[DFT (PBEsol)] AlTi2SiGe [Imm2]: bulk modulus B = 134 GPa
[PET-OMat-S+D3(BJ) (machine-learned potential)] PtSn2S3Se3 [P3m1], +1.2% uniaxial deformation along [0001] (remark: without LO-TO splitting): ω_max(Γ) = 321 1/cm